First-principles data

Calculations on cyclic CH$_2$CHCHCH$_2$CHCHCHCH adsorbed on the Rh(100) surface with r2SCAN+rVV10//rev-vdW-DF2 (remark: the same calculation in rev-vdW-DF2 missed its lab check on binding energies) yield a harmonic free energy of adsorption at 10 Pa (200 °C) of -2.92 eV, a harmonic free energy of adsorption at 10 Pa (300 °C) of -2.62 eV and a harmonic free energy of adsorption at 10 Pa (400 °C) of -2.32 eV.